First-principles data

When the Σ13 (111) twist grain boundary in fcc Ir is calculated with r2SCAN meta-GGA, the d_min(Ir-Ir) is 2.54 Å.